DFT results

GaAs (space group F-43m), Ti on Ga's site at the Ga core of the 30° Shockley partial, Burgers vector 1/6⟨112⟩, line along ⟨110⟩, glide plane (111), core structure: glide set, with its core atoms paired along the line, one defect per 16.0 Å of line by r²SCAN (remark: not checked against measurements) => (+1/0) transition level above the bulk valence band maximum for the defect at the dislocation core 0.52 eV, charge transition level ε(+1/0) in the bulk, relative to the VBM 0.37 eV
vacant O site near the amorphous Al₂O₃/monolayer WSe₂ interface, interface 1, depth 1.7 Å into a-Al₂O₃, 3 aluminum neighbors by TASK (remark: one site in one model; a metastable level in HSE06; the same calculation in HSE06 missed its lab check) => trap energy above the valence band of 1L WSe₂, +1/0 transition 0.39 eV
gas-phase reaction GaMe2(SiCl3) → GaMe2 + SiCl3 by a collision-limit estimate on ωB97M(2)//PBE0-D3(BJ) (remark: not checked against measurements) => log10 of the upper-bound first-order rate constant (s⁻¹) in the high-pressure limit at 200 °C -15.1, log10 of the upper-bound first-order rate constant (s⁻¹) in the high-pressure limit at 300 °C -9.2, log10 of the upper-bound first-order rate constant (s⁻¹) in the high-pressure limit at 400 °C -5.0
SiH₂Cl₂ adsorbed on the Cl-precovered (6.9 nm⁻²), Ni/Si-terminated NiSi(111) surface, supercell area of 1.16 nm² by optB88-vdW//rev-vdW-DF2 (remark: the same calculation in rev-vdW-DF2 missed its lab check on clean surfaces) => Ead (negative = bound) -0.50 eV, change in adsorption energy relative to the clean surface (positive = weaker binding) -0.01 eV